{"compound": "orthorhombic NbB2 (niobium diboride)", "space_group": "#59", "method": "r2SCAN", "volume [Å^3/atom]": 10.6}